Simulation summary

| Compound | Space group | Method | Remark | Result |
|---|---|---|---|---|
| HfPtS3Te | P3m1 | rVV10 | - | formation energy from the elements -0.82 eV/atom |
| La2Co8AlGa | Immm | SevenNet-l3i5 (machine-learned potential) | doubtful: it relaxed to a cell whose proportions differ from the given one's by over 8% | compression modulus 110 GPa |